Calculated properties

Crystal, Case, Functional, Remark, Result
gallium vacancy near the interface of SiO2 with the (1-100) surface of GaN, "0.6 Å into the GaN from interface 2, at a site bonded to 3 N + 1 O", HSE06 hybrid DFT, one site in one model; includes a wider rearrangement of the stack; the carrier is trapped on other atoms nearby; not converged with the cell's size; this method missed its lab check, "+3/+1 trap level above the GaN valence band edge 0.86 eV; E_C − E_t (+3/+1, GaN) 2.35 eV; (+3/+1) charge transition level above the VBM of amorphous SiO2 2.13 eV; trap level (+3/+1) below E_C of a-SiO2 5.34 eV; +1/0 trap level above the GaN valence band edge 2.49 eV; E_C − E_t (+1/0, GaN) 0.72 eV"
the reaction N2O* → N2* + O* on Rh(111) precovered with 1.9 (Cp) per nm², 1.57 nm² cell, r2SCAN+rVV10//rev-vdW-DF2, the same calculation in rev-vdW-DF2 missed its lab check on clean surfaces' barriers; the slab's lower magnetic state isn't used; the clean surface's cell may differ in width, difference in gas-referenced transition-state energy between the covered and clean surfaces (covered − clean) -0.30 eV
bare rutile TiO2(110), "ordered monolayer of the carboxylic acid C12H22O2 (R-COOH → RCOO* + H*, R = undec-10-enyl, H* on a surface anion), 5.23 molecules per nm², 2 per cell", rev-vdW-DF2, "this kind of calculation missed its lab check; sensitive to the slab's thickness; such tilts were far too large; not every molecule is bonded to the surface; protons moved, so the layer isn't quite the equation's product", average tail tilt angle from the surface normal 27 °
amorphous SiO2 on amorphous InGaZnO4 (model 2), Ga atom (bonded to 3 O at 1.82 to 1.96 Å and 1 N at 1.91 Å; bonded to the added N; 4.1 Å into the amorphous InGaZnO4 from the interface) at an O vacancy with added N (charge +1; 2.2 Å into the amorphous InGaZnO4 from the interface) in a stack, PBEsol ΔSCF on HSE06 geometries, atoms' shifts narrowly missed their lab check; one small model of the interface; includes a wider rearrangement of the stack; atoms move off their sites, "ΔE_B(Ga 2p) referenced to the average line position inside the a-InGaZnO4 layer without the defect 0.33 eV; Ga 2p initial-state shift with respect to the average binding energy in the interior of the amorphous InGaZnO4 without the defect 0.59 eV; Ga 2p binding energy shift arising from final-state effects, relative to the average line inside the amorphous InGaZnO4 in the absence of the defect -0.26 eV"